Calculated properties

optB88-vdW gives BaCu2SnGe (I4mm) (-1.2% biaxial strain parallel to (001)) a calculated E_gap of 0.0 eV.